compound; symmetry; case; theory; remark; result
orthorhombic K2SiP2; Ibam, No. 72; (100) slab; r2SCAN+rVV10; -; surface energy 0.30 J/m²
rhombohedral Sc2CBr2; R-3m, No. 166; -; r2SCAN+rVV10; -; "exfoliation energy 16.5 meV/Å²; exfoliation energy without the dispersion term 2.3 meV/Å²"
rhombohedral ordered In0.5Ga0.5F3; R-3, No. 148; -; DFT-r2SCAN; -; net moment 0.00 μB per atom
trigonal ordered K0.5Li0.5BiO3; P-31m, No. 162; -; HSE06+D3; -; volume 15.9 Å³ per atom
hexagonal GdScPd; P-62m, No. 189; -; DFT-r2SCAN; -; volume 23.4 Å³ per atom
Al2O3: the α-Al2O3(0001) surface with 1 F, 1 O and 1 H added, structure a837eb; -; -; DFT-r2SCAN; -; energy from the start -1.51 eV
trigonal Cs3Tl2Br9; P-3m1, No. 164; -; r2SCAN+rVV10; -; energy of formation -1.28 eV per atom
trigonal Y2Hf4Mo9Re3; P-3m1, No. 164; -; DFT-PBE; -; energy of formation -0.14 eV per atom
rhombohedral KYO2; R-3m, No. 166; -; DFT-r2SCAN; -; volume 16.0 Å³ per atom
double perovskite Cs2NaScCl6; Fm-3m, No. 225; -; r2SCAN+rVV10; -; volume 28.2 Å³ per atom
Mg2ScSbO6; R3; -; DFT (LDA); -; volume 10.7 Å³ per atom
trigonal Ho2CuAuPb2; P3m1, No. 156; -; DFT-r2SCAN; 4f moments left out; net moment 0.00 μB per atom
tetragonal AcAgTe2; P-42_1m, No. 113; -; r2SCAN+rVV10; -; energy of formation -1.14 eV per atom
baddeleyite-type ScOF; -; -; HSE06+D3; -; energy of formation -4.00 eV per atom
orthorhombic Y2Ru2Al; Cmce, No. 64; -; DFT-r2SCAN; -; "density 6.76 g/cm³; energy above competing phases 18 meV/atom; cohesive energy 5.37 eV/atom; states at Fermi level 0.64 per eV per atom"
diamond cubic Si; -; -; DFT-r2SCAN; -; energy of formation 0.00 eV per atom
H on diamond (111); -; -; LDA; counted from the hydrogen-terminated face; added surface stress 0.000 N/m
H|Si1Ge1|CH3 at −1% strain with 5×10¹² holes per cm²; -; -; DFT-r2SCAN; -; Stark shift of the gap -66 meV
hexagonal YRh3B2; P6/mmm, No. 191; (10-10) slab; DFT-r2SCAN; -; surface energy 2.14 J/m²
Ga-doped Si (10^18.4 cm⁻³) grown at 850 °C; -; -; HSE (25% exact exchange in Si, 33% in Ge) defect energies in mass action; -; "log10 of the holes per cm³ 18.20; supersaturation -0.379 eV"
tetragonal CeTh2O6; I4/mmm, No. 139; -; DFT-r2SCAN; -; net moment 0.00 μB per atom
Ni3TiS5; P-3m1; -; DFT-PBE; -; volume 17.4 Å³ per atom
ThSi2-type BaGe2; I41/amd; (101) surface; DFT-PBE; -; surface energy 0.53 J/m²
H in Ir containing 100 ppm Pd at 480 °C and +0.4 GPa; -; -; LDA; positive pressure is hydrostatic tension; "migration barrier 0.507 eV; trap's binding energy 0.193 eV; log10 of the apparent D in m²/s -10.02; log10 of the apparent Sieverts' constant in mol/(m³ Pa^½) -4.75"